DFT results

[DFT (LDA)] barium trisulfide [Aea2, No. 41] (remark: doubtful: it includes the strain energy of another functional's geometry): ΔE_f = -1.20 eV per atom
[SevenNet-l3i5 (machine-learned potential)] magnesium methanide [Fm3̄m, No. 225]: ΔE_f = 0.11 eV per atom
[r2SCAN+rVV10] Zr4In2AlGa [Cmmm], 1 + 1 superlattice (remark: doubtful: it includes the strain energy of another functional's geometry): ΔE_f = -0.46 eV per atom
[DFT-r2SCAN] La₂TaNbO₈ [Cm, No. 8], 1 + 1 superlattice: ΔE_f = -3.51 eV per atom
[RPA@r2SCAN] MgVIrZn [F-43m]: ΔE_f = -0.28 eV per atom
[DFT-HSE06] CsBiTe₂ [R3m, No. 160]: ΔE_f = -0.68 eV per atom
[DFT-r2SCAN] Fe₄MnCoPt₄Ni₂ [P4mm, No. 99], 2 + 2 superlattice: ΔE_f = -0.24 eV per atom
[DFT-r2SCAN] MoWO₆ [P3, No. 143], 2 + 2 superlattice: ΔE_f = -2.15 eV per atom
[SevenNet-l3i5 (machine-learned potential)] GdInO3 [P-3m1], 2 + 2 superlattice: ΔE_f = -2.40 eV per atom
[DFT-PBEsol] YScN2 [P4/mmm], 1 + 1 superlattice: ΔE_f = -1.90 eV per atom
[DFT-r2SCAN] Fe₃AlGe₂ [P4/mmm, No. 123]: ΔE_f = 0.10 eV per atom
[DFT-HSE06] Hf₂RuRh [P4/mmm, No. 123], 1 + 1 superlattice (remark: doubtful: it includes the strain energy of another functional's geometry): ΔE_f = -1.03 eV per atom
[HSE06+D3(BJ)] ZrTiSe₂S₂ [P2₁/m, No. 11], 2 + 2 superlattice: ΔE_f = -1.55 eV per atom
[DFT-HSE06] MnFeIr₄Co₂ [Pmmm, No. 47], 2 + 2 superlattice (remark: not the ground state; doubtful: it includes the strain energy of another functional's geometry): ΔE_f = -0.02 eV per atom
[DFT-r2SCAN] Zr₃Cd [Pm3̄n, No. 223]: ΔE_f = -0.10 eV per atom
[MS2] RbKBa2P2 [P-4m2], 2 + 2 superlattice (remark: doubtful: it includes the strain energy of another functional's geometry): ΔE_f = -0.73 eV per atom
[DFT-PBEsol] Y4CdAuZn2 [Pmm2], 1 + 1 superlattice: ΔE_f = -0.48 eV per atom
[MACE-MPA-0 (machine-learned potential)] Li2TaNbFe2Sn2 [P-4m2], 1 + 1 superlattice: ΔE_f = -0.18 eV per atom
[DFT (LDA)] V₂SnSb [Pmmm, No. 47], 1 + 1 superlattice (remark: doubtful: it includes the strain energy of another functional's geometry): ΔE_f = -0.13 eV per atom
[PET-OMat-S+D3(BJ) (machine-learned potential)] Rb₂Al₂AsP [P2/m, No. 10], 1 + 1 superlattice: ΔE_f = -0.44 eV per atom
[PET-MAD-S 1.6 (machine-learned potential)] In₈TeSeS₂ [Pmm2, No. 25], 2 + 2 superlattice: ΔE_f = -0.35 eV per atom
[DFT-HSE06] BaSrCaMgCd₂Sb₂As₂ [Cm, No. 8], 2 + 2 superlattice: ΔE_f = -0.89 eV per atom
[MACE-MPA-0 (machine-learned potential)] SrCaGe₂O₆ [P4/mmm, No. 123], 1 + 1 superlattice: ΔE_f = -2.34 eV per atom
[DFT-r2SCAN] Hf2Ir3 [I4/mmm]: ΔE_f = -0.80 eV per atom